Computed values

At the hybrid DFT (HSE06) level, the (1 1 0) surface of trirutile nickel antimonate (3 O termination above Ni₂Sb₄O₆, from the bulk band edges) shows an E_vac − E_CBM of 6.29 eV.

At the hybrid DFT (HSE06) level, the (1 0 0) surface of bismuthinite (bismuth(III) sulfide) (S termination above Bi, from the bulk band edges) shows an E_vac − E_CBM of 4.05 eV.

As measured, AgCl (Fm-3m) has an electron affinity of 3 eV. According to DFT (r2SCAN), the (1 1 0) surface of rock-salt silver(I) chloride (AgCl termination above AgCl, from the bulk band edges) has an E_vac − E_CBM of 5.00 eV.

At the DFT (r2SCAN) level, the (0 0 1) surface of NbP₂S₈ in P4̄n2, tetragonal (S termination above 2 S, P and S, from the bulk band edges) shows an E_vac − E_CBM of 4.01 eV.

According to DFT (r2SCAN), the (001) surface of BaNb2O6 in C2221 (ending in half a plane of O over O, from the bulk band edges) has an E_vac − E_CBM of 4.05 eV.

At the DFT (r2SCAN) level, the (230) surface of Mg2GaPN4 in Pmn21 (ending in MgGa (out of Mg4Ga2P2N4) over N, N, Mg3GaP2N4 (out of Mg4Ga2P2N4) and N, from the bulk band edges) shows an E_vac − E_CBM of 1.33 eV.

According to hybrid DFT (HSE06), the (100) surface of rock-salt MgSe in Fm-3m (ending in MgSe over MgSe, from the bulk band edges) has an E_vac − E_CBM of 3.03 eV.

At the hybrid DFT (HSE06) level, the (11-20) surface of Sn3GeTe4 in R3m (ending in half a plane of Sn2Te2 over SnGeTe2, from the bulk band edges) shows an E_vac − E_CBM of 3.86 eV.

At the r2SCAN+rVV10 level, the (0001) surface of Cs₃Zr₇BCl₂₀ in R3̄c, rhombohedral (Cl termination above ZrCl₇ (out of ZrCl₁₂) and 3 Zr, from the bulk band edges) shows an E_vac − E_CBM of 4.47 eV.

At the DFT (r2SCAN) level, the (112̄0) surface of swedenborgite (NaBe₄SbO₇) (a half layer of Be₂O₄ termination above NaBe₂SbO₃, from the bulk band edges) shows an E_vac − E_CBM of 3.22 eV.

At the DFT (r2SCAN) level, the (0001) surface of CaZrTeO₆ in P3̄1c, trigonal (a half layer of Ca termination above 3 O, from the bulk band edges) shows an E_vac − E_CBM of 2.44 eV.

At the hybrid DFT (HSE06) level, the (1 0 1) surface of Sr₃AlO₄F in I4/mcm, tetragonal (a half layer of O₂F termination above Sr, O, SrAl, O, Sr, O₂F and Sr, from the bulk band edges) shows an E_vac − E_CBM of 0.06 eV.

According to hybrid DFT (HSE06), the (0 1 0) surface of Cs₃HgBr₅ in Pnma, orthorhombic (Cs termination above Br, from the bulk band edges) has an E_vac − E_CBM of 1.78 eV.

In the lab, Al2O3 (phase not stated) shows an electron affinity of 1 eV. At the hybrid DFT (HSE06) level, the (0 0 1) surface of theta-aluminum oxide (O termination above Al, from the bulk band edges) shows an E_vac − E_CBM of 2.62 eV.

According to hybrid DFT (HSE06), the (20-1) surface of InSb2S4F in C2/m (ending in S over Sb, from the bulk band edges) has an E_vac − E_CBM of 3.76 eV.

At the hybrid DFT (HSE06) level, the (101) surface of CaV3O8 in C2/m (ending in O over O and 2 O, from the bulk band edges) shows an E_vac − E_CBM of 5.43 eV.

At the r2SCAN+rVV10 level, the (0 0 1) surface of Cs₄PbO₃ in P2₁, monoclinic (O termination above Cs, from the bulk band edges) shows an E_vac − E_CBM of 0.23 eV.

According to hybrid DFT (HSE06), the (110) surface of Ba3Se4I2 in C2/c (ending in Ba over Se and I, from the bulk band edges) has an E_vac − E_CBM of 1.96 eV.

At the hybrid DFT (HSE06) level, the (1 0 0) surface of gamma-Bi₂MoO₆ (O (out of 3 O) termination above 2 O (out of 3 O) and O, from the bulk band edges) shows an E_vac − E_CBM of 4.61 eV.

At the DFT (r2SCAN) level, the (1 0 1) surface of SrMnSbF in P4/nmm, tetragonal (Sr termination above MnF, from the bulk band edges) shows an E_vac − E_CBM of 1.96 eV.

According to hybrid DFT (HSE06), the (1 0 2) surface of Lu₂MoO₆ in I4̄2m, tetragonal (O (out of LuO₂) termination above LuO (out of LuO₂) and MoO₂, from the bulk band edges) has an E_vac − E_CBM of 3.00 eV.

At the hybrid DFT (HSE06) level, the (1 0 0) surface of SrCuTeF in P4/nmm, tetragonal (SrCuTeF termination above SrCuTeF, from the bulk band edges) shows an E_vac − E_CBM of 1.38 eV.

At the DFT (r2SCAN) level, the (1 0 0) surface of FePdTeO₆ in P4₂nm, tetragonal (O termination above 2 O, from the bulk band edges) shows an E_vac − E_CBM of 6.59 eV.

At the DFT (r2SCAN) level, the (100) surface of CsBC3BrF9 in P213 (ending in F over 2 F, F and CF, from the bulk band edges) shows an E_vac − E_CBM of 1.10 eV.